Calculated properties

α-cristobalite SiO₂(101) surface with 4.9 single silanol groups per nm², surface O atom (bonded to Si, and to Hf of the adsorbate; 0.3 Å below the adsorbate-free surface's top heavy atom) beside the adsorbed product of the step O-HfCl2(OH)* + H2O → O-HfCl(OH)2* + HCl (earlier: HfCl4 binds at O-H and loses Cl as HCl, then H2O replaces the grafted group's Cl with OH, releasing HCl), adsorbed at an areal density of 0.61/nm²
functional: r2SCAN ΔSCF on r2SCAN+rVV10 geometries
remark: its lab check passed, but had no case like this; the product may have lower forms
O 1s XPS peak position on a binding-energy scale zeroed at the adsorbate-free surface's vacuum level and calibrated with one measured line: 537.30 eV
O 1s core-level shift with respect to the substrate line: -0.67 eV
initial-state O 1s chemical shift referenced to the substrate signal: -0.15 eV
final-state relaxation term in BE(O 1s) − BE(substrate O 1s): -0.52 eV